Simulation summary

compound & symmetry & system & method & result \\
\hline
pyrophyllite dehydroxylate (Al$_{2}$Si$_{4}$O$_{11}$) & - & - & r²SCANh & calculated direct band gap 5.872 eV \\
trigonal FeRbO$_{6}$I & P312 & under 5 GPa pressure & M08-SO & highest spin magnetic moment among all atomic sites 2.277 μB; median optical transition energy E$_{med}$ 13.44 eV \\
tetragonal Rb$_{2}$SeCl$_{4}$Br$_{2}$ & I4/mmm & keeping the Rb$_{2}$SCl$_{4}$Br$_{2}$ lattice & RS-DDH & calculated direct band gap 4.080 eV \\
tetragonal Al$_{2}$Co$_{3}$ & P4/mmm & (001)-plane biaxial strain: +0.5% & DFT (PBEsol) & calculated bandgap energy 0.0 eV \\